Computed values

TiAuGa (space group F-43m) by HSEsol => calculated band-gap energy 0.96 eV
RuIrGeSi (space group P4mm) by SG4 => enthalpy of formation -0.42 eV per atom
Sn₂Sb₃As₃ (space group Fmm2) by r2SCAN => enthalpy of formation 0.02 eV per atom
Ag₂CdSiSSe₃ (space group Cm), under biaxial strain of +2% in the (001) plane, other dimensions fixed by r2SCAN => calculated band-gap energy 0.77 eV
Ta₃Mn₃Ir₃Al₂Tl (space group Imm2), (001) plane strained biaxially by -0.75% by r2SCAN => strain energy Es 2.039 meV/atom, mean in-plane stress (negative in compression) -2.987 GPa
strontium oxide SrO₂ (space group Immm) by HSE06 => energy relative to the C2/c phase 10.30 meV/atom
Ga₅Al₃TeSe₇ (space group P3m1) by HISS+SOC => calculated direct band gap 1.335 eV
ZnGeO₃ (space group Amm2), +1.6% strain applied along the [010] axis by HSE06 => calculated band-gap energy 3.36 eV
MgZn₇S₆Se₂ (space group P3m1) by r2SCAN => conduction-band effective mass 0.19 m_0
sodium iridium selenide NaIrSe₂ (space group P-3m1) by LDA (remark: without LO-TO splitting) => maximum zone-center phonon frequency (no LO-TO splitting) 231 cm⁻¹
intermetallic Ti₂CuAl₃ (space group Pm) by PBEsol (remark: doubtful: it relaxed to a cell whose proportions differ from the given one's by over 8%) => lowest zone-center optical phonon frequency (negative if imaginary) 62.96 cm⁻¹
Cu₃TaSe₃Te (space group R3m) by AM05 => directionally averaged hole effective mass (harmonic mean) 0.512 m_0